Computed values

Mo at the coincidence interface of Ir(111) with Ta-terminated WC-type TaN(0001), one solute atom per 1.02 nm², matched at 16:13 surface cells, rotated by 13.9°, TaN strained by 2.7% and 2.7%; DFT-PBEsol (remark: not checked against measurements; an idealized interface, with no sites tried inside the TaN); E$_{seg}$,min (from a bulk Ir substitutional site, negative if bound) 0.13 eV